compound	symmetry	case	lab value	functional	remark	surface energy σ [J/m2]
(010)-oriented monoclinic Ag2Ni3Sn2 surface	Cm	film thickness 10.0 Å	-	DFT-r2SCAN	-	1.14
(100)-oriented orthorhombic Ga2BAsSb2 surface	Imm2	film thickness 5.9 Å	-	DFT (LDA)	-	0.68
wurtzite AlN	P63mc	(10-10) surface, 5.4 Å film	-	PW91	doubtful: it includes the strain energy of another functional's geometry	1.98
(11-20)-oriented rhombohedral Sn4C3Ge surface	R3m	film thickness 7.5 Å	-	DFT-PBE	-	0.89
α-Ga2O3	R-3c	(0001) surface, 6.7 Å film	-	DFT-PBE	-	0.86
HfTiN2	P4/mmm	(110) surface, 8.7 Å film	-	DFT (LDA)	-	1.77
orthorhombic CsPbBr3	Pnma	(010) surface, 6.8 Å film	-	PBE+D3(BJ)	doubtful: it includes the strain energy of another functional's geometry	0.32
(001)-oriented tetragonal In surface	I4/mmm	film thickness 11.4 Å	In (I4/mmm): mean surface energy 0.6 J/m²	DFT-PBE	-	0.39
(11-20)-oriented rhombohedral Ga5PAs2Sb2 surface	R3m	film thickness 4.1 Å	-	DFT (LDA)	doubtful: it includes the strain energy of another functional's geometry	0.56
In3PAsSb	P3m1	(11-20) surface, 8.7 Å film	-	DFT-PBEsol	-	0.47
(11-20)-oriented trigonal InGaSb2 surface	P3m1	film thickness 6.7 Å	-	PBE+D3(BJ)	doubtful: it includes the strain energy of another functional's geometry	0.55
(100)-oriented tetragonal ZrGeO4 surface	I-4m2	film thickness 7.7 Å	-	DFT-PBE	-	0.77
(110)-oriented rock salt NaCl surface	Fm-3m	film thickness 11.9 Å	NaCl (Fm-3m): surface energy 0.3 J/m² (in air, splitting)	DFT (LDA)	doubtful: it includes the strain energy of another functional's geometry	0.44
SnSeS	Imma	(110) surface, 10.6 Å film	-	DFT-PBEsol	-	0.34
(100)-oriented monoclinic FeVSi2 surface	P2_1	film thickness 13.7 Å	-	DFT-PBEsol	doubtful	2.63
(010)-oriented orthorhombic TiNbMo2 surface	Imm2	film thickness 8.9 Å	-	DFT-PBEsol	doubtful: it includes the strain energy of another functional's geometry	2.75
(101)-oriented tetragonal TlGaTe2 surface	I4/mcm	film thickness 7.9 Å	-	DFT (LDA)	doubtful: it includes the strain energy of another functional's geometry	0.45
(100)-oriented FeB-type HfSi surface	-	film thickness 10.3 Å	-	MACE-MPA-0 (machine-learned potential)	-	2.28
(100)-oriented o-HfO2 surface	Pca2_1	film thickness 5.2 Å	-	PET-MAD-S 1.6 (machine-learned potential)	-	1.41
(11-20)-oriented rhombohedral MgSnAs2 surface	R3m	film thickness 6.5 Å	-	SevenNet-l3i5 (machine-learned potential)	-	0.43
(100)-oriented monoclinic MgPb surface	C2/m	film thickness 21.9 Å	-	vdW-DF2	doubtful: it includes the strain energy of another functional's geometry	0.27
(110)-oriented tetragonal MgHg2 surface	I4/mmm	film thickness 13.8 Å	-	DFT-PBE	-	0.27
(11-20)-oriented trigonal TaMoCN surface	P3m1	film thickness 7.3 Å	-	PET-MAD-S 1.6 (machine-learned potential)	-	2.56
(101)-oriented θ-Al2Cu surface	I4/mcm	film thickness 9.5 Å	-	DFT-PBE	-	1.13